First-principles data

When a largely disordered PtZr/a-HfO2 gate stack, with 4.5 interfacial O atoms per nm² is calculated with r2SCAN with HSE06 band edges (remark: a learned potential made the glass; doubtful), the hole barrier height is 4.171 eV.
We ran r2SCAN with HSE06 band edges on GaN(000-1) with a HfB2 overlayer (remark: this method failed its lab check) and found that its electron barrier height is 2.69 eV and its hole barrier height is 0.47 eV.
We ran r²SCAN on a CdCo/a-SiO2 gate stack (remark: a learned potential made the glass) and found that its metal gate effective work function is 3.834 eV, its metal work function after separation from the dielectric is 3.950 eV and its unrelaxed work of adhesion is 0.101 J m⁻².
When a NiZr/a-SiO2 gate stack is calculated with r2SCAN with HSE06 band edges (remark: a learned potential made the glass; doubtful), the hole barrier height is 5.49 eV.
When the interface between a-Pr2Zr2O7 and 4H-SiC is calculated with r2SCAN with hybrid band edges (remark: a learned potential made the glass; this method failed a lab check: barrier for electrons; 4f levels left out), the CBO (Pr2Zr2O7 − 4H-SiC) is 0.337 eV.
We ran r2SCAN with hybrid band edges on the interface between a-Hf0.5Mg0.5O0.91N0.39 and 4H-SiC (remark: a learned potential made the glass) and found that its VBO (4H-SiC − Hf0.5Mg0.5O0.91N0.39) is 1.153 eV.
We ran r2SCAN+rVV10 on the Pd(111)–MgGa2O4(001) interface (remark: this method failed a lab check: a work of adhesion's change between two substrates) and found that its interfacial work of separation is 1.11 J m⁻², its work of adhesion (capped at twice the metal surface energy) is 1.11 J m⁻² and its equilibrium contact angle is 114 °.
We ran r²SCAN on a crystalline ReW/a-Al2O3 gate stack, with 4.5 interfacial O atoms per nm² (remark: a learned potential made the glass) and found that its metal work function after separation from the dielectric is 5.545 eV and its unrelaxed work of adhesion is 2.760 J m⁻².
We ran r²SCAN on 6H-SiC(0001) with a VAu2 overlayer and found that its interfacial energy is 1.14 J m⁻².
We ran r2SCAN+rVV10 with HSE06 band edges on Pm-3m MgPd(110) on Fm-3m Ba2MgWO6(110) (remark: this method failed a lab check: a barrier's change between two metals on one substrate) and found that its electron barrier height is 0.43 eV and its hole barrier height is 3.86 eV.
We ran r2SCAN+rVV10 on tetragonal WSi2(001) with a cubic LaAlO3(110) overlayer, which rearranged (remark: an idealized interface; this method failed its lab check) and found that its relaxed-ion inverse interface capacitance is 1.2 m²/F and its ΔEOT (relaxed ions) is 0.4 Å.
When the hexagonal LiO(0001)/monoclinic Nb2O5(100) heterointerface is calculated with r2SCAN+rVV10 with HSE06 band edges, the VBO (LiO − Nb2O5) is 2.84 eV and the CBO (LiO − Nb2O5) is 3.10 eV.
When Pm-3m AuZn(110) on R3c BiAlO3(11-20) is calculated with r2SCAN+rVV10, the minimum atom–atom distance between film and substrate is 1.93 Å.
When 1L-Mo0.5W0.5Te2/1L-HfS2 is calculated with r2SCAN+rVV10 with HSE06 band edges (remark: unreliable, as it has next to no gap), the CBO (Mo0.5W0.5Te2 − HfS2) is 1.126 eV.
We ran r2SCAN+rVV10 with HSE06 band edges on the cubic CdTe(110)/cubic RuGe(110) heterointerface and found that its VBO (CdTe − RuGe) is -0.91 eV and its CBO (CdTe − RuGe) is -0.16 eV.
We ran r2SCAN+rVV10 with HSE06 band edges on the tetragonal Rb2CaH4(001)/tetragonal PbClF(001) heterointerface and found that its VBO (Rb2CaH4 − PbClF) is 3.09 eV.